Rh3NiZn4 [P4/mmm], Au substituting for Ni, 1 in 4 | r2SCAN+rVV10 | substitution energy E_sub 0.01 eV
HfSnS3Se [P-1], chlorine incorporated on the selenium sublattice (Cl_Se), on 1 of 4 sublattice sites | r2SCAN+D3(BJ) | substitution energy E_sub -0.45 eV
LaYBi2 [R-3m], phosphorus incorporated on the bismuth sublattice (P_Bi), on 1 of 14 sublattice sites | HSE06 | substitution energy E_sub -0.73 eV
Ta2GaC MAX phase, tin incorporated on the tantalum sublattice (Sn_Ta), on 1 of 16 sublattice sites | r2SCAN | substitution energy E_sub 4.47 eV
SnSi9 [Cm], germanium incorporated on the silicon sublattice (Ge_Si) (site 1 of 5), on 1 of 27 sublattice sites | SevenNet-0 (machine-learned potential) | substitution energy E_sub -0.03 eV
wolframite InNbO4, lutetium incorporated on the niobium sublattice (Lu_Nb), on 1 of 4 sublattice sites | SCAN+rVV10 (remark: doubtful: it includes the strain energy of another functional's geometry) | substitution energy E_sub 3.69 eV
Ti2MoC2Si [P63mc], Zr substituting for Ti (3-fold site), 1 in 16 | PET-MAD-S 1.6 (machine-learned potential) | substitution energy E_sub 0.16 eV
fluorite-type PtAl2, tungsten incorporated on the platinum sublattice (W_Pt), on 1 of 8 sublattice sites | SCAN (remark: doubtful: it includes the strain energy of another functional's geometry) | substitution energy E_sub 6.03 eV
MgHg3Se4 [I-42m], indium incorporated on the mercury sublattice (In_Hg) (site 1 of 2), on 1 of 12 sublattice sites | LDA (remark: doubtful: it includes the strain energy of another functional's geometry) | substitution energy E_sub -0.34 eV
Sc6GeSe2S3 [C2/m], Hf substituting for Sc (site 2 of 2), 1 in 18 | r2SCAN+rVV10 (remark: doubtful: it includes the strain energy of another functional's geometry) | substitution energy E_sub 1.44 eV
Ba3Pd7In2 [C2/m], lead incorporated on the indium sublattice (Pb_In), on 1 of 6 sublattice sites | HSE06 (remark: doubtful: it includes the strain energy of another functional's geometry) | substitution energy E_sub 0.58 eV
orthorhombic MnAl6, indium incorporated on the manganese sublattice (In_Mn), on 1 of 4 sublattice sites | SevenNet-0 (machine-learned potential) | substitution energy E_sub 2.69 eV
Al2PBi [I-42d], germanium incorporated on the phosphorus sublattice (Ge_P), on 1 of 8 sublattice sites | MACE-MPA-0 (machine-learned potential) | substitution energy E_sub 1.32 eV
ZrPdAl5 [P4/mmm], nickel incorporated on the aluminum sublattice (Ni_Al) (11-fold site), on 1 of 20 sublattice sites | r2SCAN | substitution energy E_sub -0.45 eV
Zr4GaPN2 [P-6m2], O substituting for N, 1 in 8 | r2SCAN+D3(BJ)-ATM | substitution energy E_sub -1.10 eV
ZnCN2 [C2], germanium incorporated on the carbon sublattice (Ge_C), on 1 of 8 sublattice sites | HSE06 | substitution energy E_sub 3.50 eV
Ba5Bi2OSe [P4/mmm], bromine incorporated on the selenium sublattice (Br_Se), on 1 of 4 sublattice sites | PET-OMat-S (machine-learned potential) | substitution energy E_sub -0.02 eV
Ge3Si [Pmma], carbon incorporated on the germanium sublattice (C_Ge) (site 1 of 3), on 1 of 24 sublattice sites | PBEsol | substitution energy E_sub 2.18 eV
YSc2Al [P4mm], indium incorporated on the aluminum sublattice (In_Al), on 1 of 8 sublattice sites | PET-OMat-S (machine-learned potential) | substitution energy E_sub -0.05 eV
Mg2Zn3Se2Te3 [Cm], copper incorporated on the zinc sublattice (Cu_Zn) (site 1 of 3), on 1 of 9 sublattice sites | r2SCAN | substitution energy E_sub 1.30 eV
ScCuZnAl [F-43m], manganese incorporated on the scandium sublattice (Mn_Sc), on 1 of 8 sublattice sites | MACE-MPA-0 (machine-learned potential) | substitution energy E_sub 1.74 eV
hexagonal Ga2S3, tellurium incorporated on the sulfur sublattice (Te_S) (site 3 of 3), on 1 of 18 sublattice sites | r2SCAN+D4 | substitution energy E_sub 1.25 eV
stibnite Sb2S3 [Pnma], V substituting for Sb (3-fold site), 1 in 16 | r2SCAN+rVV10 | substitution energy E_sub -1.24 eV
ZrS3 [P21/m], zinc incorporated on the zirconium sublattice (Zn_Zr), on 1 of 8 sublattice sites | optPBE-vdW | substitution energy E_sub 5.52 eV
chalcopyrite CdSiP2, platinum incorporated on the cadmium sublattice (Pt_Cd), on 1 of 10 sublattice sites | SCAN+rVV10 (remark: doubtful: it includes the strain energy of another functional's geometry) | substitution energy E_sub 0.28 eV
La2AgAl7 [P4mm], lead incorporated on the aluminum sublattice (Pb_Al) (site 4 of 5), on 1 of 28 sublattice sites | LDA (remark: doubtful: it includes the strain energy of another functional's geometry) | substitution energy E_sub 1.05 eV
Ga3N2As [P63mc], magnesium incorporated on the gallium sublattice (Mg_Ga) (next to 4 N), on 1 of 24 sublattice sites | r2SCAN+rVV10 | substitution energy E_sub -2.01 eV
MgY2HfO6 [P21/c], N substituting for O (site 3 of 3), 1 in 24 | PBEsol | substitution energy E_sub 5.62 eV
BaW4O12 [Im-3m], Sn substituting for W, 1 in 8 | r2SCAN+SOC (remark: doubtful) | substitution energy E_sub 2.47 eV
Ni2Ge [P63/mmc], gallium incorporated on the germanium sublattice (Ga_Ge), on 1 of 12 sublattice sites | HSE06 (remark: doubtful: it includes the strain energy of another functional's geometry) | substitution energy E_sub -0.20 eV
Cs2Li4AsSb [Pmm2], platinum incorporated on the lithium sublattice (Pt_Li) (next to 1 As, 3 Li and 2 Sb), on 1 of 16 sublattice sites | SevenNet-l3i5 (machine-learned potential) | substitution energy E_sub 0.22 eV
Ti2InN MAX phase, gadolinium incorporated on the indium sublattice (Gd_In), on 1 of 8 sublattice sites | HSE06 (remark: doubtful) | substitution energy E_sub 1.10 eV